Computed values

At the r2SCAN+rVV10 level, an adsorbed Co monomer on compressively strained Al(111) (3%, biaxial) (remark: the adatom is metastable, as it's lower once it enters or rearranges the surface; functionals disagree on its spin) shows a shortest distance to an Al atom at the most stable adsorption site of 2.37 Å, a h$_{ad}$ at the global-minimum site (zero at the clean surface's outermost atom) of 1.68 Å, a Bader charge q in the most favorable site of -1.33 e and an adatom spin moment magnitude (Hirshfeld) at the preferred adsorption site of 1.92 μ_B.
According to rev-vdW-DF2, a single F adatom on bare RuAl(110) has an adatom–Al bond length (shortest) at the lowest-barrier diffusion transition state of 1.80 Å, a Δz from the clean surface's topmost atom, at the saddle point of the hop with the lowest activation energy of 1.54 Å, a Bader charge at the saddle point of the lowest-barrier hop of -0.87 e and an adatom local spin magnetic moment, magnitude, by Hirshfeld analysis at the saddle of the minimum-barrier hop of 0.00 μ_B.